DFT results

Task: estimate the HSE06 with spin–orbit coupling result for conduction electrons in KNaS₂O₇ (#2).
Answer: largest ratio of power factor to scattering time at 300 K 3.1 ×10¹⁰ W/(m K² s), largest ratio of power factor to scattering time at 600 K 8.7 ×10¹⁰ W/(m K² s) and largest ratio of power factor to scattering time at 900 K 16 ×10¹⁰ W/(m K² s)

Q: What does r2SCAN meta-GGA give for LiNbO3-type MgTiO3 (R3c)?
A: The rms thermal displacement of Mg atoms parallel to c at 298 K is 0.073 angstrom, the rms displacement of Mg perpendicular to c at 298 K is 0.070 angstrom, the rms thermal displacement of Ti atoms parallel to c at 298 K is 0.057 angstrom, the rms displacement of Ti perpendicular to c at 298 K is 0.059 angstrom, the rms thermal displacement of O atoms parallel to c at 298 K is 0.072 angstrom and the rms displacement of O perpendicular to c at 298 K is 0.069 angstrom.

Task: estimate the HSE06 with spin–orbit coupling result for BaPdAs₂ (#63).
Answer: undoped conductivity σ along lattice vector a divided by scattering time τ at 300 K 290 ×10¹⁸ per Ω m s, undoped conductivity σ along lattice vector a divided by scattering time τ at 600 K 290 ×10¹⁸ per Ω m s, undoped conductivity σ along lattice vector a divided by scattering time τ at 900 K 290 ×10¹⁸ per Ω m s, intrinsic b-axis conductivity normalised by the relaxation time τ at 300 K 81 ×10¹⁸ per Ω m s, intrinsic b-axis conductivity normalised by the relaxation time τ at 600 K 80 ×10¹⁸ per Ω m s and intrinsic b-axis conductivity normalised by the relaxation time τ at 900 K 79 ×10¹⁸ per Ω m s

Task: estimate the r2SCAN meta-GGA result for Ho2Cu(SO4)2(TeO3)2 (P-1) (at 600 K).
Answer: median MFP of heat-carrying phonons 8.1 nm, median group velocity vg of the heat carriers 2.3 km s⁻¹ and median lifetime of the phonons responsible for heat conduction 3.2 ps

Task: estimate the r2SCAN meta-GGA result for Y₃Si₆N₁₁ (#100).
Answer: hole–LO-phonon Fröhlich coupling αh 2.64, E_bind of the hole polaron 187 meV, effective mass of the hole polaron 2.9 m₀ and average energy of the polar longitudinal-optic modes 69 meV

Q: What does r2SCAN meta-GGA give for LaMgB₃O₇ (#67)?
A: The mean phonon frequency ⟨ω⟩ for La atoms is 131 cm^-1, the mean phonon frequency ⟨ω⟩ for Mg atoms is 370 cm^-1, the mean phonon frequency ⟨ω⟩ for B atoms is 824 cm^-1 and the mean phonon frequency ⟨ω⟩ for O atoms is 558 cm^-1.

Q: What does r2SCAN+U give for Ba₂SrFe₂O₆ (#139) (for T = 600 K)?
A: The cubic anharmonic force as a percentage of the harmonic force at classical thermal displacements is 24, the four-phonon scattering as a percentage of all scattering of heat-carrying phonons is 9 and the percentage of κ_lat carried by phonon coherences is 16.

Task: estimate the r2SCAN meta-GGA result for SrHfF₆ (#14).
Answer: Hf–F nearest-neighbor distance 1.98 angstrom and Sr–F nearest-neighbor distance 2.39 angstrom

Task: estimate the r2SCAN meta-GGA result for Sr₂CdUO₆ (#14).
Answer: U rms displacement from equilibrium along a, ⟨u_a²⟩^(1/2), at 298 K 0.064 angstrom, rms vibrational amplitude of U in the b direction at 298 K 0.062 angstrom, rms thermal displacement of U atoms parallel to c at 298 K 0.064 angstrom, O rms displacement from equilibrium along a, ⟨u_a²⟩^(1/2), at 298 K 0.101 angstrom, rms vibrational amplitude of O in the b direction at 298 K 0.101 angstrom and rms thermal displacement of O atoms parallel to c at 298 K 0.104 angstrom

Q: What does r2SCAN meta-GGA give for SrZnSn (#194)?
A: The percentage change in lattice constant a for a volume change of 1% is 0.21 and the per cent change in c-axis length for a unit-cell volume change of 1 per cent is 0.59.

Task: estimate the HSE06 with spin–orbit coupling result for conduction electrons in pyrite-type palladium pernitride.
Answer: largest ratio of power factor to scattering time at 300 K 90 ×10¹⁰ W/(m K² s), largest ratio of power factor to scattering time at 600 K 160 ×10¹⁰ W/(m K² s) and largest ratio of power factor to scattering time at 900 K 220 ×10¹⁰ W/(m K² s)

Task: estimate the r2SCAN+U and HSE06 result for CrVW₂O₈ (#65) (remark: has imaginary modes).
Answer: electronic part of the relative permittivity (εel) 5.86, RI 2.42, birefringence magnitude 0.205, optical reflectivity at photon energies below Eg 0.173, electronic part of the polarisability (αel) 19.1 Å³ per formula unit and highest longitudinal-optic (LO) polar mode frequency 832 cm^-1

Q: What does r2SCAN and HSE06 give for Na2CoSe2 (Ibam)?
A: The electronic part of the relative permittivity (εel) is 4.78, the ionic dielectric constant is 4.72, the RI is 2.19, the birefringence magnitude is 0.275, the optical reflectivity at photon energies below Eg is 0.139 and the electronic part of the polarisability (αel) is 15.3 Å³ per formula unit.

Task: estimate the r2SCAN meta-GGA result for Mn₃AlB₄ (#47).
Answer: percentage change in lattice constant a for a volume change of 1% 0.64, percentage b-axis strain at 1% volumetric strain 0.19 and per cent change in c-axis length for a unit-cell volume change of 1 per cent 0.17

Task: estimate the r2SCAN+rVV10 result for CsErS₂ (#166) (for T = 600 K).
Answer: lattice thermal conductivity along the a axis within a single 100 nm grain 1.7 W/mK, lattice thermal conductivity along the b axis within a single 100 nm grain 1.7 W/mK and lattice contribution to the thermal conductivity along c within one grain of size 100 nm 1.0 W/mK

Q: What does r2SCAN with spin–orbit coupling give for Cd₂ZnO₃ (#44) (remark: The undoped crystal's own electrons and holes change the coefficient by 10 μV/K or more up to 10¹⁸ per cm³ at 300 K, up to 10²⁰ at 600 K and up to 10²⁰ at 900 K, and the second set's often at heavier doping and lower temperature too. Those values, of which some even have their sign reversed, hang on the gap, and on giving electrons and holes the same relaxation time. r2SCAN usually makes a gap too narrow. HSE06 gives these bands a gap of 1.25 eV)?
A: The thermoelectric power of the undoped crystal parallel to the c axis at 300 K is -296 μV/K, the thermoelectric power of the undoped crystal parallel to the c axis at 600 K is -146 μV/K and the thermoelectric power of the undoped crystal parallel to the c axis at 900 K is -107 μV/K.